Task: estimate the HSE06 result for Cu2CdGeSSe3 in Cm, no. 8.
Answer: calculated band gap 1.12 eV

Q: What does PBEsol give for a Sc4CNO2(100) slab in I4/mmm, no. 139 (film 6.7 angstroms in thickness)?
A: The calculated band gap is 0.00 eV.

Q: What does HSEsol give for a β-LiAlH4(001) slab (film 5.2 angstroms in thickness)?
A: The calculated band gap is 5.34 eV.

Q: What does HISS give for a ZnSnPSb(010) slab in Cc, no. 9 (film 4.2 angstroms in thickness)?
A: The calculated band gap is 1.41 eV.

Task: estimate the r2SCAN+D3(BJ) result for a free-standing 2D crystal of ZrMoS2Te2 in Cm, no. 8 (2-layer).
Answer: calculated band gap 0.00 eV

Task: estimate the r²SCAN result for InAl2NAs2 in P1, no. 1.
Answer: calculated band gap 0.00 eV

Q: What does sX-LDA give for a Ba2Ti3Se8(110) slab in C2/m, no. 12 (film 13.2 angstroms in thickness)?
A: The calculated band gap is 1.49 eV.

Q: What does HISS+SOC give for a film, in (110) orientation, of Zr4NS (~8 Å thick ({100} of the parent tetragonal lattice))?
A: The calculated band gap is 0.00 eV.

Q: What does HISS give for a V3Au2(110) slab in I4/mmm, no. 139 (film 4.3 angstroms in thickness)?
A: The calculated band gap is 0.00 eV.

Q: What does r²SCAN give for an YRh2Sn(100) slab in I4/mmm, no. 139 (film 4.5 angstroms in thickness)?
A: The calculated band gap is 0.00 eV.

Q: What does OFR2 give for a LaRhSi2(100) slab in P2_1/m, no. 11 (film 8.8 angstroms in thickness)?
A: The calculated band gap is 0.00 eV.
In experiments on bulk LaRhSi2 (oC16 (CeNiSi2 type), Cmcm), the band gap is 0 eV (a metal, no gap).

Task: estimate the N12 result for a free-standing 2D crystal of PbZnTe2 in R3m, no. 160 (1L).
Answer: calculated band gap 1.23 eV